Relaxed structures from a DFT study of the reaction O-VOCl2* + H2O → O-VCl2(OH)2* (addition across a double bond; following O-H* + VOCl3 → O-VOCl2* + HCl; the grafted V is bonded to one O of the surface) on α-cristobalite SiO2(101) with 4.9 single silanols per nm²

They can include metastable forms and reference structures, such as a clean host or a free molecule. Learned potentials proposed many of the starting structures, and made any amorphous part.

A slab (Cl2H17O66Si32V), relaxed in r2SCAN+rVV10 with the first 40 atoms held:
118
Lattice="12.8567 0 0 -2.0524 12.6918 0 0 0 25" pbc="T T F"
H 7.08 2.814 6
H 3.353 5.987 6
H -0.375 9.16 6
H 8.755 12.333 6
H 1.73 0.184 6.474
H 10.859 3.357 6.474
H 7.132 6.53 6.474
H 3.405 9.703 6.474
O 5.86 1.102 7.332
O 2.133 4.275 7.332
O 11.262 7.448 7.332
O 7.535 10.621 7.332
Si 6.589 2.542 7.355
Si 2.862 5.715 7.355
Si -0.866 8.888 7.355
Si 8.264 12.061 7.355
Si 2.254 0.294 7.843
O 9.266 0.518 7.774
Si 11.383 3.467 7.843
O 5.539 3.691 7.774
Si 7.656 6.64 7.843
O 1.812 6.864 7.774
Si 3.929 9.813 7.843
O 10.942 10.037 7.774
O 0 2.816 7.898
O 9.129 5.989 7.898
O 5.402 9.162 7.898
O 1.675 12.335 7.898
Si 5.232 0.017 8.345
O 2.383 1.84 8.29
Si 1.505 3.19 8.345
O 11.512 5.013 8.29
Si 10.634 6.363 8.345
O 7.785 8.186 8.29
Si 6.907 9.536 8.345
O 4.058 11.358 8.29
O 7.806 2.577 8.414
O 4.078 5.75 8.414
O 0.351 8.923 8.414
O 9.48 12.096 8.414
Si 9.108 1.72 8.853
O 10.408 2.677 8.863
Si 5.379 4.892 8.85
O 6.678 5.851 8.863
Si 1.65 8.065 8.852
O 2.953 9.021 8.865
Si 10.777 11.237 8.852
O -0.774 12.188 8.866
O 5.223 0.638 9.834
O 1.532 3.836 9.821
O 10.67 7.016 9.817
O 6.915 10.186 9.822
O 5.2 4.308 10.345
O 1.466 7.484 10.349
O 10.55 10.656 10.342
O 8.942 1.155 10.358
O 0.134 2.139 11.245
O 9.208 5.351 11.211
Si 4.59 0.436 11.304
Si 0.879 3.577 11.269
Si 9.996 6.763 11.254
O 5.453 8.564 11.267
Si 6.264 9.969 11.278
O 1.737 11.72 11.343
O 3.602 1.665 11.646
O -0.165 4.767 11.602
O 8.975 7.966 11.588
O 5.272 11.188 11.634
Si 9.445 1.385 11.884
Si 5.694 4.537 11.871
Si 1.932 7.685 11.886
Si 11.062 10.834 11.867
O -0.329 10.182 12.036
O 10.91 0.763 12.132
O 7.163 3.925 12.118
O 3.411 7.081 12.134
O 9.562 2.953 12.247
O 5.821 6.118 12.199
Si 4.956 7.464 12.344
O 2.047 9.247 12.278
O -1.646 12.393 12.258
O 5.79 0.463 12.385
Si 12.466 1.1 12.381
O 2.036 3.631 12.394
Si 8.707 4.315 12.36
O 11.154 6.771 12.384
O 7.439 9.961 12.384
Si 1.189 10.613 12.387
Si -0.39 5.896 12.743
Si 8.743 9.078 12.744
O 8.393 0.625 12.846
Si 3.369 2.799 12.787
O 4.64 3.8 12.842
O 0.889 6.887 12.829
O 10.027 10.056 12.843
Si 5.068 12.335 12.763
O -0.15 1.767 13.846
O 8.923 5.019 13.814
O 5.172 8.085 13.853
O 1.363 11.287 13.854
H 6.092 8.184 14.148
O 8.355 8.34 14.144
H 0.753 1.719 14.191
O 3.022 2.15 14.227
H 9.814 4.948 14.183
O -0.748 5.193 14.166
O 4.88 11.581 14.197
H 8.711 7.457 14.298
H -0.321 4.356 14.376
H 1.252 10.75 14.646
H 3.738 1.684 14.695
H 4.155 9.086 14.653
O 3.555 9.633 15.238
Cl 5.634 0.945 15.593
V 3.943 11.263 15.664
O 2.427 11.359 16.59
H 2.106 12.255 16.765
Cl 5.478 11.084 17.135
